ZnAgScY (space group F$\bar{4}$3m)
functional: PET-OMAD-S (machine-learned potential)
lowest zone-centre optic mode frequency (negative when imaginary): 82.69 cm-1